{"compound": "Ge2SbInS5", "space_group": "P3m1", "system": "sheet, 1 layer", "method": "rVV10", "remark": "doubtful", "electron affinity [eV]": 4.8}